DFT results

PBEsol on r2SCAN geometries gives C on O's site (in the electrode's outer plane; nearest its centre are C at 0.0 Å, N at 1.4 Å and Ti at 2.1 Å) in a stack of TiN(001)/a-HfO$_{2}$/TiN(001) (+5.2 O/nm²) (remark: atoms' shifts narrowly missed their lab check; one small model of the interface; the stack has a lower, rebuilt form; includes a wider rearrangement of the stack; atoms move off their sites) a change in O 1s binding energy on introducing the defect (initial-state model, single atom, lower in value of 2 kinds of site 2.8 Å from the defect centre) of -0.19 eV, an initial-state O 1s core-electron binding energy shift (ΔCEBE) induced by the defect on one atom lying 2.8 Å from its centre, the higher in value of 2 classes at that radius of -0.04 eV, an initial-state N 1s binding-energy shift caused by the defect (mean over 2 atoms 3.0 Å from the defect's centre, the 4th highest in value of 4 sorts there) of -0.06 eV, a defect-induced ΔE$_{B}$(N 1s) (initial state, one atom 3.0 Å from the defect center, 3rd highest of 4 distinct values there) of -0.01 eV, an initial-state N 1s binding-energy shift caused by the defect (mean over 3 atoms 3.0 Å from the defect's centre, the 2nd highest in value of 4 sorts there) of 0.07 eV and a defect-induced N 1s XPS binding energy shift in the initial-state approximation for the one atom of the highest-valued of 4 types located 3.0 Å from the center of the defect of 0.27 eV.

PBEsol on HSE06 geometries gives interstitial H (charge -1; 5.3 Å into the amorphous SiO2 from the interface; nearest its centre are H at 0.0 Å, Si at 1.5 Å and O at 2.2 Å) in a stack of SiO2 on Si(001) under 1.5% biaxial tension (remark: atoms' shifts narrowly missed their lab check; one small model of the interface) a change in initial-state O 1s binding energy caused by the defect at one atom 4.0 Å from its centre of -0.82 eV and a change in initial-state Si 2p binding energy caused by the defect at one atom 4.0 Å from its centre of -1.02 eV.

PBEsol on HSE06 geometries predicts that an O vacancy with added H (charge +3; 6.3 Å into the amorphous InGaZnO4 from the interface; nearest its centre are H at 0.0 Å, O at 1.0 Å and O at 1.6 Å) in a stack of amorphous SiO$_{2}$ on an amorphous InGaZnO$_{4}$ substrate (remark: atoms' shifts narrowly missed their lab check; one small model of the interface; includes a wider rearrangement of the stack; atoms move off their sites; the passivant doesn't stay bonded at the defect) has a change in initial-state O 1s binding energy caused by the defect at one atom 2.8 Å from its centre of 0.86 eV, a change in initial-state In 3d binding energy caused by the defect at one atom 2.8 Å from its centre of 0.55 eV, a change in initial-state In 3d binding energy caused by the defect at one atom 2.9 Å from its centre of 0.75 eV, a change in initial-state Zn 2p binding energy caused by the defect at one atom 3.0 Å from its centre of 1.54 eV, a change in O 1s binding energy on introducing the defect (initial-state model, single atom, lower in value of 2 kinds of site 3.1 Å from the defect centre) of 0.42 eV and an initial-state O 1s core-electron binding energy shift (ΔCEBE) induced by the defect on one atom lying 3.1 Å from its centre, the higher in value of 2 classes at that radius of 0.72 eV.

PBEsol on HSE06 geometries gives an O vacancy (charge 0; 5.5 Å into the amorphous HfO2 from the interface; nearest its centre are Hf at 2.0 Å, Hf at 2.1 Å and Hf at 2.2 Å) in a stack of amorphous HfO2 on amorphous SiO2 (remark: atoms' shifts narrowly missed their lab check; one small model of the interface) an initial-state O 1s core-electron binding energy shift (ΔCEBE) induced by the defect on one atom lying 2.7 Å from its centre, the higher in value of 2 classes at that radius of 0.07 eV, a mean initial-state O 1s core-level shift (CLS) in binding energy due to the defect for 2 atoms at 2.9 Å from its centre of 0.05 eV, a change in initial-state O 1s binding energy caused by the defect at one atom 3.0 Å from its centre of -0.02 eV, a change in initial-state O 1s binding energy caused by the defect at one atom 3.1 Å from its centre of 0.01 eV, a change in initial-state O 1s binding energy caused by the defect at one atom 3.2 Å from its centre of 0.03 eV and a mean initial-state O 1s core-level shift (CLS) in binding energy due to the defect for 2 atoms at 3.5 Å from its centre of 0.01 eV.